crystal; space group; system; method; remark; result
α-quartz silicon(IV) oxide; P3_221; arsenic-for-silicon substitution next to an interstitial hydrogen atom, charge 0, atom: Si with 4 O at 1.60 to 1.63 Å, 2.2 Å from the defect; r²SCAN; -; "ground-state Bader charge of Si 3.22 e; change in Si Bader charge relative to the perfect crystal -0.01 e"
bare β-Si3N4(0001); -; "surface Si atom (bonded to 3 N, and to Cl of the adsorbate; 0.3 Å below the adsorbate-free surface's top heavy atom; one of 3 alike) beside the adsorbed product of the step HfCl4 → HfCl3* + Cl*, coverage 0.67 per nm²"; r2SCAN on r2SCAN+rVV10 geometries; "the surface is metastable, as it has a lower form; the product may have lower forms"; "ground-state Bader charge of Si 3.01 e; Bader charge of Si with the core hole (hole charge included) 2.79 e; range of initial-state Si 2p3/2 core-level shifts among like atoms (max − min) 0.26 eV"
clean Si(100)-p(2×2) with buckled dimers; -; "surface Si atom (bonded to 3 Si, and to I of the adsorbate; 0.4 Å below the adsorbate-free surface's top heavy atom; one of 2 alike) beside reacted SiH2I2 (split into H2ISi (on Si) and I (on Si)), surface concentration Γ = 0.85 nm⁻²"; r2SCAN on r2SCAN+rVV10 geometries; other products may be lower; "ground-state Bader charge of Si 0.35 e; Bader charge of Si with the core hole (hole charge included) -0.92 e; range of initial-state Si 2p3/2 core-level shifts among like atoms (max − min) 0.11 eV"